formula, symmetry, system, method, remark, H adsorption energy (HSE06+D4) [eV], E_ads(H) − E_ads(S) (HSE06+D4) [eV]
strontium platinum arsenide (Sr₂PtAs₂), Cmc2₁, (130) facet, the study of adsorption in HSE06+D4 (starting from r2SCAN's structures), at this coverage, -0.25, 1.10